DFT results

- ScHfIn2 (space group #65): DFT (r2SCAN) states at the Fermi level 0.51 per eV per atom
- Zr3SnN (space group Cmcm): DFT (r2SCAN) states at the Fermi level 0.39 per eV per atom
- RhPtGe2 (space group #26): DFT (r2SCAN) states at the Fermi level 0.16 per eV per atom
- ScPt7P2 (space group #139): DFT (r2SCAN) states at the Fermi level 0.25 per eV per atom
- La5PtGa2 (space group #55): DFT (r2SCAN) states at the Fermi level 1.08 per eV per atom
- Zr2AuB2 (space group #65): DFT (r2SCAN) states at the Fermi level 0.48 per eV per atom
- LaGaBi2 (space group #191): r²SCAN+rVV10 states at the Fermi level 0.26 per eV per atom
- CuAgIn2 (space group #44): DFT (r2SCAN) states at the Fermi level 0.29 per eV per atom